First-principles data

| Compound | Space group | Case | Method | Remark | Result |
|---|---|---|---|---|---|
| sodium lanthanum titanate (NaLaTi2O6) | P4/mmm | - | PBE+U | doubtful | directional harmonic mean hole mass ⟨1/mh*⟩⁻¹ 1.211 m_0 |
| Bi5SbSeTe8 | - | sheet | revPBE+D3(BJ) | - | directional harmonic mean hole mass ⟨1/mh*⟩⁻¹ 0.664 m_0 |
| SrAl2B2O7 | R32 | in the unit cell of BaAl2B2O7 | GGA-PBEsol | doubtful | directional harmonic mean hole mass ⟨1/mh*⟩⁻¹ 4.816 m_0 |
| RbKPtI6 | F-43m | +0.75% uniaxial strain parallel to [111] | GGA-PBEsol | doubtful: the gap is so narrow that the bands may be inverted | directional harmonic mean hole mass ⟨1/mh*⟩⁻¹ 0.723 m_0 |
| GeBi2Te4 | R-3m | under an applied pressure of 3 GPa | rev-vdW-DF2 | - | directional harmonic mean hole mass ⟨1/mh*⟩⁻¹ 0.042 m_0 |
| Sc2AsPO8 | I-4m2 | ε_biax = -0.75% in the (001) plane | mBJ | - | directional harmonic mean hole mass ⟨1/mh*⟩⁻¹ 3.711 m_0 |
| Al4PAs3 | Cm | - | PW91 | - | directional harmonic mean hole mass ⟨1/mh*⟩⁻¹ 0.258 m_0; polycrystalline shear modulus in the Voigt-Reuss-Hill approximation 42.18 GPa; polycrystalline Young's modulus (Hill) 105.8 GPa; VRH Poisson's ratio 0.254; hardness (Vickers, empirical estimate) 6.370 GPa |
| W3MoS6Se2 | P3m1 | +3% strain along [11-20], no Poisson relaxation | optB88-vdW | - | directional harmonic mean hole mass ⟨1/mh*⟩⁻¹ 0.765 m_0; E(ε) − E(0) 10.95 meV per atom; uniaxial stress (tension positive) 5.924 GPa |